Calculated properties

With r2SCAN+rVV10 shifted to the HSE06 gap, we obtain for KMgInCl6 (P-31c) a direct absorption onset at α = 1 μm⁻¹ of 5.46 eV, a calculated onset energy in excess of the band gap E_g of 0.06 eV, a direct absorption onset at α = 10 μm⁻¹ of 5.68 eV, a direct optical absorption coefficient α at λ = 589 nm of 0.00 per μm and a maximum theoretical PV efficiency for a 0.5-micrometer-thick absorber (direct absorption only) of 0.0 %.

With r2SCAN shifted to the HSE06 gap, we obtain for RbNp2F11 (Ibam) a direct absorption onset at α = 1 μm⁻¹ of 3.67 eV, a calculated onset energy in excess of the band gap E_g of 0.01 eV, a direct absorption onset at α = 10 μm⁻¹ of 6.21 eV, a direct optical absorption coefficient α at λ = 589 nm of 0.00 per μm and a maximum theoretical PV efficiency for a 0.5-micrometer-thick absorber (direct absorption only) of 0.3 %.

With r2SCAN+rVV10 shifted to the HSE06 gap, we obtain for Al2TeSeCl2 (Cm) a direct absorption onset at α = 1 μm⁻¹ of 3.35 eV, a calculated onset energy in excess of the band gap E_g of 0.06 eV, a direct absorption onset at α = 10 μm⁻¹ of 4.76 eV, a direct optical absorption coefficient α at λ = 589 nm of 0.00 per μm and a maximum theoretical PV efficiency for a 0.5-micrometer-thick absorber (direct absorption only) of 1.9 %.

Calculations on Kurrol's salt (sodium metaphosphate) (P21/c) with r2SCAN shifted to the HSE06 gap yield a direct absorption onset at α = 1 μm⁻¹ of 7.88 eV, a calculated onset energy in excess of the band gap E_g of 0.59 eV, a direct absorption onset at α = 10 μm⁻¹ of 9.03 eV, a direct optical absorption coefficient α at λ = 589 nm of 0.00 per μm and a maximum theoretical PV efficiency for a 0.5-micrometer-thick absorber (direct absorption only) of 0.0 %.

With r2SCAN+rVV10 shifted to the HSE06 gap, we obtain for C8H8I2 (P21/c) a direct absorption onset at α = 1 μm⁻¹ of 3.46 eV, a calculated onset energy in excess of the band gap E_g of 0.08 eV, a direct absorption onset at α = 10 μm⁻¹ of 3.55 eV, a direct optical absorption coefficient α at λ = 589 nm of 0.00 per μm and a maximum theoretical PV efficiency for a 0.5-micrometer-thick absorber (direct absorption only) of 1.4 %.

With r2SCAN shifted to the HSE06 gap, we obtain for Fr3(B12H12)I (R-3m) a direct absorption onset at α = 1 μm⁻¹ of 5.35 eV, a calculated onset energy in excess of the band gap E_g of 0.07 eV, a direct absorption onset at α = 10 μm⁻¹ of 6.31 eV, a direct optical absorption coefficient α at λ = 589 nm of 0.00 per μm and a maximum theoretical PV efficiency for a 0.5-micrometer-thick absorber (direct absorption only) of 0.0 %.

With r2SCAN+U shifted to the HSE06 gap, we obtain for Rb3CoF6 (P-1) a direct absorption onset at α = 1 μm⁻¹ of 4.32 eV, a calculated onset energy in excess of the band gap E_g of 0.09 eV, a direct absorption onset at α = 10 μm⁻¹ of 5.37 eV, a direct optical absorption coefficient α at λ = 589 nm of 0.00 per μm and a maximum theoretical PV efficiency for a 0.5-micrometer-thick absorber (direct absorption only) of 0.0 %.

Calculations on Cs2SiBrCl5 (I4mm) with r2SCAN+rVV10 shifted to the HSE06 gap yield a direct absorption onset at α = 1 μm⁻¹ of 4.57 eV, a calculated onset energy in excess of the band gap E_g of 0.58 eV, a direct absorption onset at α = 10 μm⁻¹ of 5.77 eV, a direct optical absorption coefficient α at λ = 589 nm of 0.00 per μm and a maximum theoretical PV efficiency for a 0.5-micrometer-thick absorber (direct absorption only) of 0.0 %.

Calculations on 1M-K3Co(CN)6 with r2SCAN shifted to the HSE06 gap yield a direct absorption onset at α = 1 μm⁻¹ of 6.95 eV, a calculated onset energy in excess of the band gap E_g of 0.09 eV, a direct absorption onset at α = 10 μm⁻¹ of 7.77 eV, a direct optical absorption coefficient α at λ = 589 nm of 0.00 per μm and a maximum theoretical PV efficiency for a 0.5-micrometer-thick absorber (direct absorption only) of 0.0 %.

Calculations on C14H18 (P21/c) with r2SCAN+rVV10 shifted to the HSE06 gap yield a direct absorption onset at α = 1 μm⁻¹ of 5.60 eV, a calculated onset energy in excess of the band gap E_g of 0.22 eV, a direct absorption onset at α = 10 μm⁻¹ of 5.70 eV, a direct optical absorption coefficient α at λ = 589 nm of 0.00 per μm and a maximum theoretical PV efficiency for a 0.5-micrometer-thick absorber (direct absorption only) of 0.0 %.

With r2SCAN+U shifted to the HSE06 gap, we obtain for TlSrMoF6 (P-31c) a direct absorption onset at α = 1 μm⁻¹ of 4.25 eV, a calculated onset energy in excess of the band gap E_g of 0.26 eV, a direct absorption onset at α = 10 μm⁻¹ of 5.98 eV, a direct optical absorption coefficient α at λ = 589 nm of 0.00 per μm and a maximum theoretical PV efficiency for a 0.5-micrometer-thick absorber (direct absorption only) of 0.0 %.

Calculations on MoSiP3O11 (R-3c) with r2SCAN+U shifted to the HSE06 gap yield a direct absorption onset at α = 1 μm⁻¹ of 4.50 eV, a calculated onset energy in excess of the band gap E_g of 0.13 eV, a direct absorption onset at α = 10 μm⁻¹ of 6.36 eV, a direct optical absorption coefficient α at λ = 589 nm of 0.00 per μm and a maximum theoretical PV efficiency for a 0.5-micrometer-thick absorber (direct absorption only) of 0.0 %.